DFT results

We ran HSE06-D3(BJ)//r2SCAN+rVV10 on the reaction O-[C4H11Si]* + MoCl5 → O-MoCl4* + [C4H11Si]Cl at a full inhibitor layer of butylsilane (bound by SiH3(nBu) + H* → SiC4H11* + H2; 2.7 per nm²) on a-Al₂O₃ (7.2 OH/nm²) (1.11 nm² cell) (remark: not checked against measurements; one patch of a glass that a learned potential made; the separated products may be too high; the slab has a lower form) and found that its reaction energy (from the separated reactants to the separated products) is -0.73 eV.
When the reaction aniline → NHPh* + H* (by N-H scission, with the H going to the surface's O) on Ru(0001) surface covered by a quarter monolayer of oxygen on hcp sites in a (2×2) pattern (1.01 nm² cell) is calculated with r2SCAN+rVV10 (remark: not checked against measurements), the reaction energy (from the separated reactants to the adsorbed products) is -1.05 eV.
We ran HSE06-D3(BJ)//r2SCAN+rVV10 on the reaction [C6H6N]* + Ru(tmm)(CO)3 → [C6H6N]Ru(tmm)(CO)2* + CO (Ru(tmm)(CO)3 = tricarbonyl(trimethylenemethane)ruthenium) at a full inhibitor layer of aniline (bound by aniline + OH* → C6H6N* + H2O; 2.3 per nm²) on hydroxylated monoclinic ZrO2(-111), with 4.5 bridging OH per nm² (1.33 nm² cell) (remark: not checked against measurements; the separated products may be too high) and found that its reaction energy (from the separated reactants to the separated products) is 0.72 eV.
We ran rev-vdW-DF2//r2SCAN+rVV10 on the reaction Cl* + H* → HCl(g) (recombinative desorption) at the two atoms of one dimer (Si-Cl and Si-H) on otherwise H-covered Si(001)-2×1, with one Sb atom in the nearest like top site that isn't bonded to the site (no H on Sb, 2.36 nm² cell) (remark: not checked against measurements) and found that its reaction energy (to the separated products) is 2.82 eV, its reaction energy (to the adsorbed products, before desorption) is 2.52 eV and its desorption energy of the gaseous product is 0.30 eV.
We ran optB88-vdW//rev-vdW-DF2 on the reaction Al(CH2CHCH2)(CH3)* → Al(CH2CHCH2)* + CH3* on Al/Ir-terminated IrAl(110) (remark: this method puts whole depositions too far uphill) and found that its reaction energy (each species adsorbed separately) is 0.47 eV.
When the reaction COOH* → COH* + O* on Pt(111) is calculated with optB88-vdW//rev-vdW-DF2 (remark: not checked against measurements), the reaction energy (each species adsorbed separately) is 0.64 eV.
When the decomposition of surface-bound WO₂ to surface-bound WO and oxygen adatom on W(110) is calculated with optB88-vdW//rev-vdW-DF2 (remark: this method puts whole depositions too far uphill), the reaction energy (each species adsorbed separately) is 0.25 eV.
When the elementary step Si₂H₆* + F* → SiH₃SiH₂* + HF* on hexagonal MoSi₂(101̄1) with Si termination is calculated with optB88-vdW//rev-vdW-DF2 (remark: not checked against measurements; a bond is so stretched that an adsorbate may be little more than its pieces), the reaction energy (each species adsorbed separately) is 0.59 eV.
When the decomposition of surface-bound AlF₂ to surface-bound AlF and fluorine adatom on Mo(111) is calculated with optB88-vdW//rev-vdW-DF2 (remark: this method puts whole depositions too far uphill), the reaction energy (each species adsorbed separately) is 0.41 eV.
We ran RPBE//rev-vdW-DF2 on the reaction CH3CH* → CH3C* + H* on N-terminated ε-TaN(10-11) (remark: not checked against measurements) and found that its reaction energy (each species adsorbed separately) is -0.72 eV.
When the reaction HfCl4 → HfCl3* + Cl* at a full inhibitor layer of (dimethylamino)trimethylsilane (bound by SiMe3(NMe2) → SiC3H9* + C2H6N*; 1.3 per nm²) on clean C54-TiSi₂(001) (1.57 nm² cell) is calculated with rev-vdW-DF2//r2SCAN+rVV10 (remark: not checked against measurements; the inhibitors move aside, over an unknown barrier; the slab has a lower form), the reaction energy (from the separated reactants to the adsorbed products) is -2.34 eV.
When the reaction BH2Cl* → BHCl* + H* on Ir(111) is calculated with rev-vdW-DF2 (remark: not checked against measurements), the reaction energy (each species adsorbed separately) is -0.02 eV.
When the fragmentation of surface-bound SiHN(C(CH₃)(NCH₃))(CH₃) into SiH and N,N'-dimethylacetamidinate (Me-amd) adsorbates on δ-Ni₂Si(100) with nickel termination (lattice constants b < a < c) (Me-amd: N,N'-dimethylacetamidinate) is calculated with RPBE//rev-vdW-DF2 (remark: not checked against measurements), the reaction energy (each species adsorbed separately) is 0.20 eV.
We ran rev-vdW-DF2//r2SCAN+rVV10 on the etch step (*N)2(*NH)Si(NH2) + H2O(g) → (*N)(*NH)Si(NH2)(OH) + *NH (H2O breaking the Si-N back bond (to *N)) on amorphous Si₃N₄ slab bearing 4.3 NH₂ and 4.3 NH per square nanometer of surface (at the Si that starts bonded to N at 1.71, N at 1.71, N at 1.81 and N at 1.85 Å, whose 1.85 Å bond breaks, 1.16 nm² cell) (remark: not checked against measurements; its edge-sharing tetrahedra may be unusually reactive; one patch of a glass that a learned potential made; one site of one small amorphous model; the surface is metastable, as it has a lower form) and found that its reaction energy (from the separated reactants to the product) is -1.71 eV.
When the surface reaction NH₃(ads) + Br(ads) → NH₂(ads) + HBr(ads) on Al/Sc-terminated Al₃Sc(111) is calculated with r2SCAN+rVV10//rev-vdW-DF2 (remark: not checked against measurements), the reaction energy (each species adsorbed separately) is 1.52 eV.
We ran ωB97M-V//r2SCAN+rVV10 on the reaction NH2* + H* → NH* + H2(g) (elimination from an adsorbed fragment; the group's H leaves with the other site's H) at two neighbouring top atoms (Al-NH2 and Al-H) on H-terminated AlN(0001) apart from the reaction site (H on three top atoms in four, 1.00 nm² cell) (remark: not checked against measurements; the surface rearranged as it relaxed) and found that its reaction energy (to the separated products) is 1.01 eV, its reaction energy (to the adsorbed products, before desorption) is 0.63 eV and its desorption energy of the gaseous product is 0.38 eV.